At the r2SCAN+rVV10 level, antipolar Pbca-HfO2 with 6.25% of the host cations replaced by thulium and 1.56% of the oxygen sites left vacant to compensate (stress-free, one quasi-random Hf30Tm2O63 cell) shows a Tm effective coordination number of 6.9, a mean bond length at Tm sites of 2.266 Å, a Hf effective coordination number of 6.7, a mean bond length at Hf sites of 2.127 Å, an O effective coordination number of 3.4 and a mean bond length at O sites of 2.132 Å.